Computed values

trigonal Bi2Ba3TeO9 in No. 165 | r2SCAN meta-GGA | E_form -2.11 eV atom⁻¹